Calculated properties

reactant complex of the gas-phase reaction CH3C(O)OH + SiH(NH2)3 → H2 + Si(NH2)3(OC(O)(CH3)), singlet; second reactant: a molecular model of a hydride on nitride; surface modeled: silicon nitride; ωB97M-V//ωB97X-D3(BJ) (remark: not checked against measurements); enthalpy at 298 K relative to the separated reactants -43.1 kJ/mol
bare Cu(111), Mo atom (in ClMoO2; bonded to 2 O and Cl, and to Cu of the surface) of the adsorbed product of the step MoO2Cl2 → MoO2Cl* + Cl*, coverage 1.14 per nm²; RPBE ΔSCF on r2SCAN+rVV10 geometries (remark: its lab check passed, but had no case like this; its calibration, in a metal, may not carry over; the product may have lower forms; less sure for a transition metal in a compound); core-level Mo 3d5/2 binding energy (from the Fermi level, calibrated to one measured line) 229.39 eV
adsorbed Co cluster of size n = 5 on Ag(111), most stable three-dimensional or standing geometry; r2SCAN+rVV10; shortest Co-Co distance within the cluster 2.23 Å; shortest distance to a surface Ag atom 2.61 Å; net Bader charge on the cluster 0.54 e; net Hirshfeld spin moment on the cluster 10.5 μB; adhesion energy against the free cluster frozen in this shape (positive if bound) 6.14 eV
amorphous Ga-Zn oxide (Ga:Zn = 1:2), Ga atom (with a share of the trapped electrons; neighbours O at 1.82, 2.00 and 2.01 Å; H at 2.18 Å; nearest metal Ga at 2.46 Å; 1.61 Å from the defect) at an O vacancy holding one H (charge -1; as H on metal; the missing O was bonded to 2 Ga and 1 Zn; nearest metals Ga at 1.6 Å, Ga at 1.7 Å, Zn at 2.1 Å, Zn at 2.6 Å and Zn at 3.5 Å); LAK ΔSCF on r2SCAN geometries (remark: not checked against measurements; a learned potential made the glass; metals trap two of the electrons, and in HSE06 such forms are almost never as stable as charge +1; without the cell's charged background, about 0.2 eV higher per unit of positive charge); core-level Ga 2p binding-energy shift (relative to its element's mean in the defect-free film) -0.20 eV
α-cristobalite SiO2(101) with 4.9 single silanols per nm², N atom (in a molecule with no bond to the surface; bonded to 2 C; accepting an H bond from O) of intact adsorbed pyridine, coverage 0.61 per nm²; r2SCAN on r2SCAN+rVV10 geometries; Bader charge of N (ground state) -1.34 e; Bader charge of N (with the core hole, counting its charge) -1.19 e; adsorbate's gain of Bader electrons with the core hole (which overstates the charge transfer) 0.11
InGaZnO4 in the amorphous state, O atom (bonded to 1 In and 2 Zn; 2.14 Å from the defect) at interstitial H (charge +1; as a hydroxyl; nearest metals Zn at 2.5 Å, Ga at 2.5 Å, In at 2.6 Å, Zn at 2.6 Å and In at 2.9 Å); r2SCAN (remark: such values missed their lab check; a learned potential made the glass; includes a lasting rearrangement of the glass); quadrupole coupling C_Q of ¹⁷O 4.72 MHz; field-gradient asymmetry η 0.07
InGaZnO4 (R3m) with Ta on 25% of the Ga sites (3.1×10²¹ cm⁻³), crystal with Ga and Zn in separate layers, periodic array of neutral dopants, at the undoped r2SCAN lattice, no spin-orbit coupling; TASK on r2SCAN geometries (remark: the same calculation in HSE06 missed its lab check); optical effective mass along c (undoped host with as many electrons in rigid bands) 1.07 m_e; optical effective mass perpendicular to c (undoped host with as many electrons in rigid bands) 0.549 m_e
bare Rh(111), surface Rh atom (bonded to 9 Rh, and to C and Mg of the adsorbate; 0.2 Å above the adsorbate-free surface's top heavy atom) beside intact adsorbed MgCp2, coverage 1.01 per nm²; r2SCAN on r2SCAN+rVV10 geometries (remark: partly dissociated, with a bond stretched by over 18%; at best metastable, as a reacted form is lower); Bader charge of Rh (ground state) -0.08 e; Bader charge of Rh (with the core hole, counting its charge) -0.17 e
AlN, hydrogen substitutional on nitrogen, at the chemical-potential limit giving the lowest formation energy, Δμ(H) = -0.71 eV, Δμ(N) = -3.26 eV (elemental references); r2SCAN with HSE06 band edges (remark: not checked against measurements); formation energy with Fermi level at valence band top (charge +2) -2.80 eV; formation energy with Fermi level at valence band top (charge +1) 0.61 eV; formation energy with Fermi level at valence band top (charge 0) 3.68 eV; formation energy with Fermi level at valence band top (charge -1) 8.54 eV; formation energy with Fermi level at valence band top (charge -2) 13.90 eV; formation energy with Fermi level in mid gap 2.79 eV
alpha-SnO (P4/nmm), Pt on Sn's site; DD-RSH-CAM (remark: a further charge may be stable; this method missed its lab check); only stable charge 0.00 e
gas-phase reaction TiEt4 + H2S → TiEt3(SH) + C2H6; PBE0-D3(BJ) (remark: not checked against measurements); reaction enthalpy at 298 K -144.1 kJ/mol; reaction entropy at 298 K and 1 bar -6 J/(mol K)
bare α-Al2O3(0001), recoil ejection of O from the surface, kick 25° from the outward normal at a random open azimuth to the O atom, which has 3 O-Al bonds to the surface and lies 0.14 Å below the highest atom, 1.37 nm² cell at 0 K, one trajectory after a recoil of 14.09 eV; r2SCAN molecular dynamics; kinetic energy of the O along the normal (at 4.92 fs) 10.44 eV; kinetic energy of the O along the normal (at 9.47 fs) 8.63 eV; kinetic energy of the O along the normal (at 14.58 fs) 6.39 eV; kinetic energy of the O along the normal (at 20.47 fs) 4.76 eV; kinetic energy of the O along the normal (at 28.18 fs) 3.68 eV; kinetic energy of the O along the normal (at 35.47 fs) 2.80 eV
O-precovered Ru(0001) (0.25 ML, hcp sites, 2×2), O atom (in CH3O3S; bonded to S, and to Ru of the surface; one of 3 alike) of reacted MeSO3H (split into CH3O3S (on Ru) and H (on O)), adsorbate coverage of 0.99 per nm²; RPBE ΔSCF on r2SCAN+rVV10 geometries (remark: not checked against measurements; other products may be lower); core-level O 1s binding-energy shift (relative to O bonded to S in gaseous MeSO3H, after adding the adsorbate-free surface's work function) -1.14 eV
amorphous SiO2 on β-Ga2O3(010), O atom (bonded to 4 Ga at 1.87 to 2.16 Å; 5.4 Å into the β-Ga2O3 from the interface) in a stack; r2SCAN ΔSCF on HSE06 geometries (remark: atoms' shifts narrowly missed their lab check; one small model of the interface); core-level O 1s binding-energy shift (relative to the mean line inside the β-Ga2O3) 0.12 eV
W (No. 229), (112) CTB, ε⊥ = +3% (tension positive), energies as enthalpies at the resulting constant normal stress; LDA on r2SCAN geometries (remark: not checked against measurements); fault energy 592 mJ/m²
In2O3 in the amorphous state, reaction In-O + H2O → In-OH + H-O of one molecule with one In-O bond, for one 2.02 Å In–O bond chosen for its low-energy transition state, attacked In coordinated by 6 O, leaving O by 3 In, In–O–In angles 98° and 138° to that bond; r2SCAN+rVV10 (remark: a learned potential made the glass); calculated gap of the cell at Γ (before the molecule comes) 1.13 eV; calculated gap of the cell at Γ (with the molecule beside it, before it reacts) 1.16 eV
single HCl molecule on suspended graphene with a one-ring hexavacancy whose 6 edge carbons are substituted by oxygen; r2SCAN+rVV10; zero-point correction to the energy relative to the free gas (at the transition state for passing through) 0.072 eV
neutral hydrolysis of the Si-O bond in the silicon oxynitride cluster model Si(NHSiH3)2(OH)-OSiH3 in water, microsolvated by 3 additional waters, in pure water, associative channel; PBE0-D3(BJ)/SMD//B3LYP-D4 (remark: this method missed its lab check; in ωB97M-V/SMD it lies below a neighboring minimum, so is no barrier from that side); Gibbs energy of the first transition state relative to the separated reactants (Si-O forms and 2 H transfers, 25 °C) 75.8 kJ/mol; Gibbs energy of the second transition state relative to the separated reactants (Si-O breaks and H transfer, 25 °C) 81.9 kJ/mol
single Pb atom on S-deficient freestanding monolayer 1T-ZrS2, with a closest pair of S atoms removed from the top and bottom surfaces, adsorbed state, relaxed; r2SCAN+rVV10 (remark: this method missed its lab check); distance from the sheet's mid-plane 2.66 Å
Ge-Si bond breaking by HF2⁻(aq) in SiGe modeled as a Ge(GeH3)2(OH)-SiH3 cluster, 3 additional explicit waters, etchant concentration 1 mol/L, associative mechanism, alternative to the lowest-energy path located; ωB97M-V/C-PCM//B3LYP-D4 (remark: this method missed its lab check; ωB97M-V's barriers for Ge and SiGe are far above those from measured etch rates); Gibbs energy barrier at 25 °C (largest rise from the reactants or any minimum reached first) 155.5 kJ/mol
gaseous RuMe(CO)2⁺, singlet, cation of: dicarbonyl(methyl)ruthenium; ωB97X-D3(BJ); shortest Ru-C distance (center to ligand) 1.846 Å; longest Ru-C distance (center to ligand) 1.999 Å; smallest C-Ru-C angle 88 degrees; largest C-Ru-C angle 93 degrees
aqueous conversion of [Bi(C2H5O7P2)(OH)(H2O)4]⁻ (distorted pentagonal bipyramidal, singlet, ligand bound by 2 phosphoryl O, protonated at alcohol O and phosphoryl O) to [Bi(C2H4O7P2)(H2O)2]⁻ (square pyramidal, singlet, ligand bound by 1 alcohol O and 2 phosphoryl O, protonated at phosphoryl O), balanced by liquid water; ligand, in any protonation state: 1-hydroxyethane-1,1-diphosphonate; ωB97M-V/SMD//B3LYP-D4 with no outer waters (remark: not checked against measurements); standard Gibbs energy change at 25 °C -18.8 kJ/mol
antipolar orthorhombic Pbca Hf0.5Zr0.5O2 with an aluminum cation fraction of 6.25% and a compensating oxygen-vacancy concentration of 1.56% of O sites, zero external stress, random alloy modelled by one Hf15Zr15Al2O63 SQS; r2SCAN (remark: not checked against measurements); energy relative to the polar Pca21 phase 4.3 meV per formula unit
2H-MoS2 (P63/mmc) with V on 12.5% of the Mo sites (2.3×10²¹ cm⁻³), bulk layered crystal, periodic array of neutral dopants, at the undoped r2SCAN+rVV10 lattice, no spin-orbit coupling; HSE06 on r2SCAN+rVV10 geometries (remark: not checked against measurements); energy of the conduction valley at K relative to the band edge (undoped host) 0.002 eV; change on doping in the energy of the conduction valley at K relative to the band edge -0.080 eV